Computed values

Q: What does PBEsol+DMFT give for GeMn2F6 (P-31m)?
A: The theoretical bandgap energy is 5.46 eV.

Task: estimate the DFT (r2SCAN) result for TiTaNbCo (F-43m) (remark: doubtful).
Answer: mean carrier speed at the Fermi energy 2.549 10⁵ m/s

Q: What does DFT (PBEsol) give for LiIr2AgO6 (R3) (+2% uniaxial strain along [11-20])?
A: The lattice constant a is 5.291 Å, the length of lattice vector c is 12.94 Å, the volumetric mass density is 9.334 g/cc, the average nearest-neighbor distance is 1.985 Å, the distance from oxygen to the closest atom in its first coordination shell is 1.962 Å and the distance from O to its farthest first-shell neighbor is 2.112 Å.

Task: estimate the DFT (PBEsol) result for Fe6BSi2 (P-62m) (biaxial ε∥ = -1.5%, (0001) plane).
Answer: net spin moment 1.33 μ_B/atom